Simulation summary

We ran DFT (PBE) on Ni₄Ba₃Sb₆ (No. 12) and found that its net magnetic moment μ is 0.00 μ_B/atom.
We ran r2SCAN+U on MnZnK₂F₆ (No. 123) (remark: the magnetic order is undecided) and found that its largest atomic magnetic moment is 4.20 μ_B, its μ_0M is 0.00 T and its energy change from FM to the most stable non-FM ordering is -26 meV per magnetic atom.
When VFe₂F₆ (No. 136) is calculated with r2SCAN+rVV10, the enthalpy of formation is -2.61 eV per atom.
When BaYbP2O6 (P312) is calculated with r2SCAN+rVV10, the enthalpy of formation is -2.90 eV per atom.
We ran r2SCAN meta-GGA on LaSb₂ (No. 64) and found that its theoretical density is 6.79 g cm⁻³, its E_hull (compound itself excluded from the hull) is 3 meV atom⁻¹, its cohesive energy is 4.04 eV per atom and its electronic DOS g(E_F) is 0.29 per eV per atom.
When InNaF₄ (No. 141) is calculated with r2SCAN meta-GGA, the net magnetic moment μ is 0.00 μ_B/atom.
When Ba₃GeTc₂O₉ (No. 123) is calculated with r2SCAN meta-GGA, the net magnetic moment μ is 0.00 μ_B/atom.
We ran r2SCAN+rVV10 on BeZnS₂ (No. 160) and found that its enthalpy of formation is -1.06 eV per atom.
When Cd₃RhLi₃Ge (No. 25) is calculated with r2SCAN meta-GGA, the mean atomic volume is 16.5 Å3/atom.
When SnLa₂Te₃ (No. 11) is calculated with HSEsol, the net magnetic moment μ is 0.00 μ_B/atom.
When MnCs₄S₄ (No. 71) is calculated with r2SCAN+rVV10, the enthalpy of formation is -1.15 eV per atom.
When KLaTc2O6 (Fm-3m) is calculated with r2SCAN meta-GGA, the theoretical density is 6.33 g cm⁻³ and the cohesive energy is 5.71 eV per atom.
When TiMgF₆ (No. 225) is calculated with DFT (PBE), the theoretical density is 2.62 g cm⁻³, the E_hull (compound itself excluded from the hull) is -63 meV atom⁻¹ and the cohesive energy is 5.20 eV per atom.
We ran r2SCAN meta-GGA on InLu₂ (No. 62) and found that its enthalpy of formation is -0.41 eV per atom.
When Al₃SbSe₄ (No. 62) is calculated with r2SCAN+rVV10, the calculated minimum direct energy gap is 1.91 eV.
We ran DFT (PBE) on InTiAu₂ (No. 225) and found that its enthalpy of formation is -0.30 eV per atom.